Calculated properties

hydrogen interstitial near the interface between monoclinic ZrO₂(001) and amorphous SiO₂, site in a-SiO₂ at 0.9 Å from interface no. 1, bound to 1 O in the +1 state and to 1 Si in the -1 state | TASK (remark: one site in one model; includes a wider rearrangement of the stack; its depth differs with its charge; the same calculation in HSE06 missed its lab check) | +1/-1 transition energy with respect to the valence-band top of monoclinic ZrO₂: 3.35 eV